First-principles data

compound & symmetry & system & method & Sn isomer shift δ (vs. CaSnO₃ or SnO₂) [mm/s] & Mössbauer quadrupole splitting of tin [mm/s] & main component Vzz of the EFG tensor at Sn [×10²¹ V/m²] & EFG asymmetry parameter η at the Sn site \\
\hline
Ti₃Rh₂Sn₃ & P-62m & 119Sn Mössbauer spectroscopy & r2SCAN & 1.77 & 1.14 & -13.5 & 0.31 \\
TiTcCoSn & F-43m & 119Sn Mössbauer spectroscopy & r2SCAN & 1.22 & 0.00 & 0.028 & 0.00 \\
La₅Sn₂OSe & P4/mmm & 119Sn Mössbauer spectroscopy & r2SCAN+rVV10 & 1.83 & -0.07 & 0.84 & 0.00 \\
Ti₄SnTe₈ & F-43m & 119Sn Mössbauer spectroscopy & r2SCAN+rVV10 & 2.23 & 0.06 & -0.67 & 0.00 \\
CuSn₄ & I4/mmm & 119Sn Mössbauer spectroscopy & r2SCAN & 2.43 & -0.26 & 2.82 & 0.82 \\
Cu5Au7Sn & Imm2 & 119Sn Mössbauer spectrum & r2SCAN & 2.90 & 0.57 & -6.21 & 0.82 \\
InSn₂Te₃ & Immm & 119Sn Mössbauer spectroscopy & r2SCAN+rVV10 & 3.41 & -0.04 & 0.49 & 0.12 \\
In₉Ga₂Sn & P4/mmm & 119Sn Mössbauer spectroscopy & r2SCAN & 2.83 & -0.48 & 5.82 & 0.02 \\
Li₂SnSe₃ & Cc & 119Sn Mössbauer spectroscopy & r2SCAN+rVV10 & 1.56 & 1.15 & -13.0 & 0.63 \\
Y₂SnN & P6₃/mmc & 119Sn Mössbauer spectroscopy & r2SCAN & 2.19 & 2.95 & -35.5 & 0.00 \\
CoAuSnSe3 & Cmcm & 119Sn Mössbauer spectrum & r2SCAN & 2.50 & 1.11 & -11.8 & 0.90 \\
CsCeSnSe3 & P21/m & 119Sn Mössbauer spectrum & r2SCAN+rVV10 & 2.87 & 0.99 & -11.9 & 0.15 \\
Zn₂Ga₆Sn & C2/m & 119Sn Mössbauer spectroscopy & r2SCAN & 2.71 & -0.75 & 8.93 & 0.22 \\
Hf4SnSiC2 & P-6m2 & 119Sn Mössbauer spectrum & r2SCAN & 1.99 & 2.41 & -29.0 & 0.00 \\
Pt₃SnSb₅ & P2/m & 119Sn Mössbauer spectroscopy & r2SCAN & 2.05 & 0.80 & -9.67 & 0.16 \\
Y₅Sn₃ & P6₃/mcm & 119Sn Mössbauer spectroscopy & r2SCAN & 1.79 & -0.93 & 11.2 & 0.03 \\
SrNiSnAs & Cmcm & 119Sn Mössbauer spectroscopy & r2SCAN & 1.79 & 1.18 & -14.2 & 0.17 \\
Sr4SnSbO & Cmcm & 119Sn Mössbauer spectrum & r2SCAN+rVV10 & 1.98 & -1.11 & 12.9 & 0.45 \\
Ag₂SnF₆ & P4₂/mnm & 119Sn Mössbauer spectroscopy & r2SCAN & -0.22 & -0.19 & 2.32 & 0.24 \\
LiSn(CO3)(PO4) & P21/m & 119Sn Mössbauer spectrum & r2SCAN & -0.10 & 0.73 & -8.15 & 0.70 \\
Sr₂RhSnO₆ & P2₁/c & 119Sn Mössbauer spectroscopy & r2SCAN & 0.13 & 0.30 & -3.58 & 0.36 \\
Rh₂PdSn & P4/mmm & 119Sn Mössbauer spectroscopy & r2SCAN & 1.44 & 0.10 & -1.24 & 0.00 \\
Tl₂SnTeSe₅ & Cmc2₁ & 119Sn Mössbauer spectroscopy & r2SCAN+rVV10 & 1.64 & 0.75 & -8.76 & 0.44 \\
SnVO2 & C2/m & 119Sn Mössbauer spectrum & r2SCAN & 2.73 & -1.56 & 18.8 & 0.13 \\